DFT results

| Crystal | Symmetry | System | Theory | Remark | Result |
|---|---|---|---|---|---|
| BeHg3S2Se2 | Fmm2 | +2% biaxial strain in the (001) plane, other dimensions held | SevenNet-0+D3(BJ) (machine-learned potential) | - | strain energy 6.529 meV per atom; average of the two in-plane principal stresses (tension taken as positive) 2.075 GPa |
| RbPSSe2 | Immm | - | HSE06 | - | density 3.121 g/cm³; average nearest-neighbor distance 2.449 angstrom; a-axis length 7.382 angstrom; b lattice parameter 9.165 angstrom; lattice parameter c 9.639 angstrom; mean distance d_avg of the 10 nearest atoms from the Rb site 3.796 angstrom |
| Ta-W-Ti compound Ta4W2Ti3 | P-3m1 | - | LDA | - | calculated bandgap energy 0.0 eV |
| Hg5Se2Te3 | I-4m2 | - | PET-OMAD-S (machine-learned potential) | - | arithmetic mean of the Voigt and Reuss shear moduli 12.33 GPa; polycrystalline Young's modulus (Hill) 33.83 GPa; elastic stiffness coefficient c11 66.95 GPa; elastic stiffness coefficient c12 26.17 GPa; elastic stiffness coefficient c13 39.52 GPa; elastic stiffness coefficient c33 51.81 GPa |
| magnesium germanium diphosphide (MgGeP2) | P-4m2 | -1.5% uniaxial deformation along [100] | PBEsol | - | lowest optical-branch frequency at the BZ center (negative for an imaginary mode) 86.28 cm⁻¹ |
| V-Rh compound VRh | Cmmm | - | SevenNet-l3i5 (machine-learned potential) | without LO-TO splitting | highest-frequency Γ mode without LO–TO splitting 251 cm⁻¹ |
| In4Ga2As3PSb2 | P1 | - | r2SCAN | - | density 5.424 g/cm³; average nearest-neighbor distance 2.529 angstrom; a-axis length 7.431 angstrom; b lattice parameter 7.439 angstrom; lattice parameter c 7.439 angstrom; mean separation ⟨d⟩ between arsenic and its 4 closest neighbors 2.591 angstrom |
| Ag-Zn compound AgZn3 | I4/mmm | - | PBEsol | - | ρλ along the c-axis 9.723 10⁻¹⁶ Ω m² |
| yttrium bismuth sulfide (YBiS3) | P21/m | - | PBEsol | - | K0 62 GPa |
| barium gold copper phosphide (Ba2AuCuP2) | P-6m2 | - | LDA | - | volume per atom 23 Å³/atom |
| Ti4ZnC2S | P-6m2 | - | r2SCAN | - | density 4.949 g/cm³; average nearest-neighbor distance 2.264 angstrom; a-axis length 3.127 angstrom; lattice parameter c 12.40 angstrom; mean distance d_avg of the 3 nearest atoms from the Ti site 2.132 angstrom |
| francium sodium aluminum fluoride (Fr2NaAlF6) | Fm-3m | - | r2SCAN | without LO-TO splitting | highest-frequency Γ mode without LO–TO splitting 523 cm⁻¹ |
| ScIn2AlN4 | I-4 | - | MACE-MPA-0 (machine-learned potential) | - | formation energy from the elements -0.7 eV per atom |
| rutile tin(IV) oxide | P42/mnm | (100) plane strained biaxially by -0.75% | rigid-ion Morse (force field) | - | lowest optical-branch frequency at the BZ center (negative for an imaginary mode) 169.0 cm⁻¹ |
| hafnium tin oxide (HfSnO4) | I41/amd | - | HSE06 | - | calculated smallest valence-to-conduction band gap at the same k-point 4.355 eV |
| Ag2SiS3 | Cc | - | AM05 | - | formation energy from the elements -0.3 eV per atom |
| orthorhombic tungsten monoboride | - | - | PET-MAD-S 1.6 (machine-learned potential) | without LO-TO splitting | highest-frequency Γ mode without LO–TO splitting 655 cm⁻¹ |
| ZrPbO4 | Cmmm | - | HSE06 | - | calculated smallest valence-to-conduction band gap at the same k-point 2.425 eV |
| ordered In0.25Ga0.25Al0.5N | R3m | - | PET-OMAD-S (machine-learned potential) | - | volume per atom 12 Å³/atom |
| Sr-Mg-Al-In compound Sr2MgAlIn2 | Cm | - | r2SCAN | - | a-axis length 11.74 angstrom; b lattice parameter 4.953 angstrom; lattice parameter c 8.157 angstrom; density 4.367 g/cm³; average nearest-neighbor distance 3.052 angstrom; β (conventional cell) 133.0 ° |
| Hf4AuSiC2 | P-6m2 | - | PBEsol | - | formation energy from the elements -0.8 eV per atom |
| copper(II) metavanadate (CuV2O6) | P-1 | +1% uniaxial deformation along [001] | PBEsol | - | lowest optical-branch frequency at the BZ center (negative for an imaginary mode) 97.96 cm⁻¹ |
| hafnium indium nitride (Hf2InN) | P63/mmc | - | MS1 | - | formation energy from the elements -1.1 eV per atom |
| GaAl2N3 | I-4m2 | -1.5% uniaxial strain along [001] | r2SCAN | - | volume per atom 11 Å³/atom |
| magnesium tin oxide (MgSnO2) | I4mm | under biaxial strain of +1% in the (100) plane, other dimensions fixed | HSE06+D3 | - | calculated smallest valence-to-conduction band gap at the same k-point 3.034 eV |
| Ta4ZnGeC2 | P-6m2 | - | HSE06 | - | electronic DOS in a window of about ±0.2 eV centered on the Fermi energy 0.328 states/eV per atom |
| ordered Mg0.75Zn0.25O | R-3m | - | rSCAN | - | volume per atom 9 Å³/atom |
| rubidium cyanamide (Rb2CN2) | C2/m | - | r2SCAN | - | formation energy from the elements -0.6 eV per atom |
| ordered MoS0.25Se1.25Te0.5 | Pm | - | r2SCAN+SOC | doubtful: it includes the strain energy of another functional's geometry | formation energy from the elements -0.6 eV per atom |
| OsPSb | Pmn21 | - | PET-OMat-S+D3(BJ) (machine-learned potential) | - | volume per atom 18 Å³/atom |
| MgCu2GeTe2Se2 | Fmm2 | - | HSE06 | - | formation energy from the elements -0.5 eV per atom |
| W3TaSi2C6 | P3m1 | - | PBEsol | - | formation energy from the elements 0.3 eV per atom |